Calculated properties

ordered Zr3Si2Se0.25S0.75 (P-1)
functional: DFT (LDA)
volume: 17.1 Å^3/atom